First-principles data

Crystal	Space group	System	experimental value	Functional	Remark	Ionization potential (IP) [eV]
alpha-cristobalite silicon(IV) oxide	P4₁2₁2	(0 0 1) slab, thickness t = 6.9 Å	SiO2 (amorphous): ionisation energy = 9.4 eV	PBE	-	7.91
wurtzite CdS	P63mc	(10-10) surface, 14.5 Å film	CdS (P63mc): ionisation energy = 7.21 eV	PBE	-	5.96
ferroelectric lithium metaniobate	R3c	(112̄0) slab, thickness t = 10.3 Å	-	r2SCAN+rVV10	-	7.30
ZnTiMoO6	Cm	(010) surface, 5.5 Å film	-	PBE	-	7.22
ordered Hg₀.₄Zn₀.₆S	R3m	(112̄0) slab, thickness t = 7.8 Å	-	LDA	-	5.96
YScAlN₃	P3m1	(112̄0) slab, thickness t = 4.8 Å	-	PBEsol	-	3.48
ordered GaAs₀.₇₅Sb₀.₂₅	Cm	(0 1 0) slab, thickness t = 4.1 Å	-	PBEsol	-	5.40
r-boron nitride	-	two-dimensional crystal, 2-layer slab	-	rVV10	doubtful	5.76
barium monotelluride (BaTe)	-	(110) thin film, ~10 Å thick, outermost Ba replaced by Pb	-	LDA	-	5.51
cubic aluminium arsenide	-	(1 1 0) slab, thickness t = 8.1 Å	AlAs (F-43m): ionisation energy = 6 eV	HSE06+D3(BJ)	-	5.85
wurtzite AlN	P63mc	(10-10) surface, 8.1 Å film	AlN (P63mc): ionisation energy = 9.5 eV (air-exposed epitaxial film, unchanged after sputter and anneal, synchrotron ARUPS)	PBEsol	-	5.70
ZrNF	F-43m	(110) surface, 9.1 Å film	-	PBE	-	4.84
antifluorite disodium selenide	-	(1 1 0) slab, thickness t = 19.3 Å	-	r2SCAN	-	4.80
GeSiN2O	P21	(100) surface, 19.3 Å film	-	revPBE	-	6.62
ordered GaSe₀.₇₅S₀.₂₅	Cm	two-dimensional crystal, 2-layer slab	-	PBEsol+D3+SOC	doubtful	5.47
hafnium(IV) carbide (HfC)	P6₃mc	(112̄0) slab, thickness t = 9.4 Å	-	PBE	-	2.80